DFT results

LaBi3O4I4 (010) surface (Amm2, no. 38) / r2SCAN+rVV10 / semilocal electron affinity: 3.80 eV / semilocal ionisation energy: 5.86 eV
Sr2InO3Cl (001) surface (P4/nmm, no. 129) / r2SCAN+rVV10 / semilocal electron affinity: 2.96 eV / semilocal ionisation energy: 5.85 eV
LiReO2F4 (001) surface (P-421m, no. 113) / r2SCAN+rVV10 / semilocal electron affinity: 5.51 eV / semilocal ionisation energy: 9.43 eV
trigonal SbI3 (0001) surface / r2SCAN+rVV10 / semilocal electron affinity: 3.94 eV / semilocal ionisation energy: 6.23 eV
TlPb2O2Br (P4/nmm), (001) surface / r2SCAN+rVV10 / semilocal electron affinity: 2.26 eV / semilocal ionisation energy: 3.18 eV
TlNbOBr4 (100) surface (C2, no. 5) / r2SCAN+rVV10 / semilocal electron affinity: 5.50 eV / semilocal ionisation energy: 6.80 eV
Pb3(AsO4)Br3 (R3m), (10-10) surface / r2SCAN+rVV10 / semilocal electron affinity: 2.49 eV / semilocal ionisation energy: 6.38 eV
AgZn2AlSe4 (I-42m), (110) surface / r2SCAN+rVV10 / semilocal electron affinity: 4.26 eV / semilocal ionisation energy: 5.93 eV